Calculated properties

C9H4MnN2O4 in P2_1/c, monoclinic was studied in r²SCAN+rVV10, where its shear modulus equals 12.9 GPa, its Young's modulus equals 34.4 GPa, its Poisson ratio equals 0.33, its density equals 2.17 g/cm³, its hydrostatic bulk modulus equals 24.1 GPa and its universal anisotropy index equals 6.7.

Within r²SCAN+rVV10, C9H9BN6O3 in P6_3/m, hexagonal is found to have a shear modulus of 5.0 GPa, a Young's modulus of 13.7 GPa, a Poisson ratio of 0.36, a density of 1.62 g/cm³, a hydrostatic bulk modulus of 15.2 GPa and a universal anisotropy index of 27.

Cu1 In1 P2 Sr1 in C2/m, monoclinic was studied in DFT-r2SCAN, where its shear modulus equals 18.0 GPa, its Young's modulus equals 47.8 GPa, its Poisson ratio equals 0.32, its density equals 4.50 g/cm³, its hydrostatic bulk modulus equals 41.4 GPa and its universal anisotropy index equals 3.2.

Within DFT-r2SCAN, Sr3Au2Al7 in R-3m is found to have a shear modulus of 42.7 GPa, a Young's modulus of 105 GPa, a Poisson ratio of 0.23, a density of 5.39 g/cm³, a hydrostatic bulk modulus of 64.8 GPa and a universal anisotropy index of 0.07.

VSn in I4/mmm was studied in DFT-r2SCAN, where its shear modulus equals 59.7 GPa, its Young's modulus equals 146 GPa, its Poisson ratio equals 0.22, its density equals 7.18 g/cm³, its hydrostatic bulk modulus equals 87.1 GPa and its universal anisotropy index equals 0.09.

Pt2SnGe in Pmmn was studied in DFT-r2SCAN, where its shear modulus equals 47.9 GPa, its Young's modulus equals 130 GPa, its Poisson ratio equals 0.36, its density equals 12.9 g/cm³, its hydrostatic bulk modulus equals 152 GPa and its universal anisotropy index equals 1.7.

Within r²SCAN+rVV10, C18H24N4O8S2 in P-1 is found to have a shear modulus of 6.8 GPa, a Young's modulus of 17.9 GPa, a Poisson ratio of 0.32, a density of 1.55 g/cm³, a hydrostatic bulk modulus of 14.4 GPa and a universal anisotropy index of 3.7.

PrAu2Si2 in I4/mmm was studied in DFT-r2SCAN, where its shear modulus equals 56.2 GPa, its Young's modulus equals 146 GPa, its Poisson ratio equals 0.30, its density equals 10.2 g/cm³, its hydrostatic bulk modulus equals 120 GPa and its universal anisotropy index equals 0.46.

C9H10N4O in P-1, triclinic was studied in r²SCAN+rVV10, where its shear modulus equals 5.0 GPa, its Young's modulus equals 13.5 GPa, its Poisson ratio equals 0.35, its density equals 1.41 g/cm³, its hydrostatic bulk modulus equals 10.5 GPa and its universal anisotropy index equals 9.1.

Within DFT-r2SCAN, Ba1 Ni2 P2 in I4/mmm, tetragonal is found to have a shear modulus of 40.6 GPa, a Young's modulus of 104 GPa, a Poisson ratio of 0.28, a density of 5.72 g/cm³, a hydrostatic bulk modulus of 80.6 GPa and a universal anisotropy index of 0.82.

Within DFT-r2SCAN, Al2 K1 Rb1 Si2 in P4mm, tetragonal is found to have a shear modulus of 16.6 GPa, a Young's modulus of 39.6 GPa, a Poisson ratio of 0.19, a density of 2.48 g/cm³, a hydrostatic bulk modulus of 16.9 GPa and a universal anisotropy index of 2.3.

Within r²SCAN+rVV10, MgZn3Te4 in I-42m is found to have a shear modulus of 20.8 GPa, a Young's modulus of 54.6 GPa, a Poisson ratio of 0.31, a density of 5.16 g/cm³, a hydrostatic bulk modulus of 48.2 GPa and a universal anisotropy index of 0.72.